DFT results

The (111) surface of YAg8Al4 in I4/mmm was studied in r²SCAN, where its specific surface energy equals 1.16 J m⁻².
a (201)-oriented K2AgSbS3 surface in #198 was studied in r2SCAN+rVV10 (remark: perhaps lowered by a distortion), where its specific surface energy equals 0.41 J m⁻².
Within r²SCAN, a (101)-oriented LiAl2VN4 surface in #121 is found to have a specific surface energy of 1.87 J m⁻².
a (110)-oriented PdGe4O4 surface in #216 was studied in r2SCAN+rVV10, where its specific surface energy equals 0.36 J m⁻².
Within r²SCAN, a (121)-oriented YAg4SnSb2Te8 surface in #12 is found to have a specific surface energy of 0.30 J m⁻².
a (10-15)-oriented WMoSe2S2 surface in #187 was studied in r2SCAN+rVV10 (remark: may be polar), where its specific surface energy equals 1.14 J m⁻².
Within r²SCAN, a (10-11)-oriented Ti4Co7Ge surface in #164 is found to have a specific surface energy of 2.45 J m⁻².
Within r2SCAN+rVV10, a (100)-oriented γ-CuI surface (another cut) (remark: may be polar) is found to have a specific surface energy of 1.11 J m⁻².
a (10-11)-oriented BeMo2N4 surface in #194 was studied in r²SCAN, where its specific surface energy equals 0.36 J m⁻².
Within r²SCAN, a (110)-oriented Ca2In2O5 surface in #62 is found to have a specific surface energy of 1.36 J m⁻².
a (133)-oriented Nb3GaSi5 surface in #63 was studied in r²SCAN, where its specific surface energy equals 1.24 J m⁻².
a (301)-oriented skutterudite IrSb3 surface was studied in r2SCAN+rVV10 (remark: may be polar), where its specific surface energy equals 1.36 J m⁻².
Within r2SCAN+rVV10, a (120)-oriented CdBe3Se4 surface in #33 is found to have a specific surface energy of 0.56 J m⁻².
a (0001)-oriented Li4Ba3SrP4 surface in #164 was studied in r²SCAN (remark: may be polar), where its specific surface energy equals 1.29 J m⁻².
a (321)-oriented MnFe4Si3 surface in #229 was studied in r²SCAN, where its specific surface energy equals 2.33 J m⁻².
The (0001) surface of MgAl2Te4 in R-3m was studied in r2SCAN+rVV10, where its specific surface energy equals 0.11 J m⁻².